crystal	space group	theory	result
Bi2MnIrO8	No. 65	r²SCAN+U	magnitude of CQ(Mn) 9.61 MHz; frequency of the uppermost Mn NQR line 2.83 MHz
KCaCrO4	No. 11	r²SCAN+U	magnitude of CQ(Ca) 1.93 MHz; frequency of the uppermost Ca NQR line 0.399 MHz; EFG Vzz (Cr) 7.14 ×10²¹ V/m²; Cr-site field-gradient asymmetry parameter 0.19; magnitude of CQ(Cr) 25.9 MHz; frequency of the uppermost Cr NQR line 13.0 MHz
NbFeAl	P-62m	r²SCAN	magnitude of CQ(Al) 5.54 MHz; frequency of the uppermost Al NQR line 1.60 MHz
BiMnPa2O8	No. 82	r²SCAN	magnitude of CQ(Mn) 41.6 MHz; frequency of the uppermost Mn NQR line 12.5 MHz